- methylated a-SiO$_2$ representing SiOCH, with surface densities of 2.8 nm⁻² for Si-CH$_3$ and 1.4 nm⁻² for OH, reaction C4H10O3P* + H2 → BuPO3H2 + H* at a full inhibitor layer of butylphosphonic acid (bound by BuPO3H2 + OH* → PC4H10O3* + H2O; 0.7 per nm²), 1.45 nm² surface unit cell, gas-phase pressure of 10 Pa: transition-state theory on r2SCAN+rVV10 (remark: this method missed its lab check on layers' densities and losses; one patch of a glass that a learned potential made; the slab may have a lower form) log10 of the rate constant of desorption of the gaseous product in s⁻¹ (250 °C) 12.7, log10 of the reaction probability per collision (250 °C) -18.6